PBE0-D3(BJ)/SMD//B3LYP-D4 with 12 explicit outer waters gives the aqueous equilibrium [Ti(C2O4)(OH)2(H2O)2] + C2H2O4 ⇌ [Ti(C2O4)2(H2O)3] + H2O (ligand, in any protonation state: oxalate) (remark: not checked against measurements, and ωB97M-V/SMD's mean absolute error on binding constants is 2.5 log units) a log K value for the reaction at 25 °C of 2.2.
ωB97M-V/C-PCM//B3LYP-D4 with no outer waters predicts that the aqueous ligand substitution [WO₂(C₂H₃O₂)(OH)(H₂O)₂] + C₂H₄O₂ → [WO₂(C₂H₄O₂)₂(OH)₂] + H₂O (ligand, in any protonation state: acetate) (remark: not checked against measurements, and ωB97M-V/SMD's mean absolute error on binding constants is 9.3 log units) has a log K value for the reaction at 25 °C of -0.1.
r2SCAN-D4/SMD//B3LYP-D4 with 12 explicit outer waters predicts that the aqueous equilibrium [WO3(H2SiO4)(H2O)]²⁻ + H4SiO4 ⇌ [WO2(H2SiO4)(H3SiO4)(OH)(H2O)]²⁻ (ligand, in any protonation state: silicate) (remark: not checked against measurements, and ωB97M-V/SMD's mean absolute error on binding constants is 2.5 log units) has a log K value for the reaction at 25 °C of 3.4.
r2SCAN-D4/SMD//B3LYP-D4 with 12 explicit outer waters predicts that the aqueous ligand-exchange step [TaO(C₆H₄O₂)(OH)₂(H₂O)]⁻ + C₆H₆O₂ = [Ta(C₆H₄O₂)₂(OH)₂]⁻ + 2 H₂O (ligand, in any protonation state: catecholate) (remark: not checked against measurements, and ωB97M-V/SMD's mean absolute error on binding constants is 2.5 log units) has a log K value for the reaction at 25 °C of 6.8.
PBE0-D3(BJ)/SMD//B3LYP-D4 with no outer waters gives the aqueous complexation of [Hf(OH)₂(H₂O)₆]²⁺ by C₄H₆O₅ yielding [Hf(C₄H₄O₅)(H₂O)₅]²⁺ + 3 H₂O (ligand, in any protonation state: L-malate) (remark: not checked against measurements, and ωB97M-V/SMD's mean absolute error on binding constants is 9.3 log units) a log K value for the reaction at 25 °C of 8.6.
ωB97M-V/SMD//B3LYP-D4 with no outer waters predicts that the aqueous ligand substitution [NbO(H₃SiO₄)(OH)₂(H₂O)₂] + H₄SiO₄ → [NbO(H₃SiO₄)₂(OH)(H₂O)₂] + H₂O (ligand, in any protonation state: silicate) (remark: not checked against measurements, and ωB97M-V/SMD's mean absolute error on binding constants is 9.3 log units) has a log K value for the reaction at 25 °C of 1.9 and a standard Gibbs free energy of reaction at 25 °C of -10.6 kJ mol⁻¹.
ωB97M-V/SMD//B3LYP-D4 with no outer waters gives the aqueous equilibrium [TiO(OH)4]²⁻ + C2H5NO2 ⇌ [TiO(C2H3NO2)(OH)2]²⁻ + 2 H2O (ligand, in any protonation state: acetohydroxamate) (remark: not checked against measurements, and ωB97M-V/SMD's mean absolute error on binding constants is 9.3 log units) a log K value for the reaction at 25 °C of 9.0 and a standard Gibbs free energy of reaction at 25 °C of -51.5 kJ mol⁻¹.
PBE0-D3(BJ)/SMD//B3LYP-D4 with 12 explicit outer waters predicts that the reaction [MoO₃(C₃H₂O₄)(H₂O)]²⁻ + C₃H₄O₄ ⇌ [MoO₂(C₃H₂O₄)(C₃H₃O₄)(OH)]²⁻ + H₂O in aqueous solution (ligand, in any protonation state: malonate) (remark: not checked against measurements, and ωB97M-V/SMD's mean absolute error on binding constants is 2.5 log units) has a log K value for the reaction at 25 °C of -2.2.